Simulation summary

Formula & Symmetry & System & Functional & Remark & Result \\
\hline
trigonal ordered Mg0.2Zn0.8Se & P3m1 & zinc vacancy (V_{Zn}), site 1b at 1/3 2/3 0.7 & r2SCAN with HSE06 band edges & - & emission width at 300 K (electron capture at charge -1) 0.33 eV \\
brannerite-type V2ZnO6 & - & silicon dopant on a vanadium site (Si_{V}) & HSE06 & further charges may be stable & emission width at 300 K (electron capture at charge 0) 0.73 eV \\
gamma-GaSe & - & bromine dopant on a selenium site (Br_{Se}), site 3a at 0 0 0.29 & HSE06 & - & emission width at 300 K (hole capture at charge 0) 0.46 eV \\
monoclinic WScN3 & P2_1/m & scandium vacancy (V_{Sc}) & r2SCAN with HSE06 band edges & - & emission width at 300 K (electron capture at charge +3) 0.43 eV \\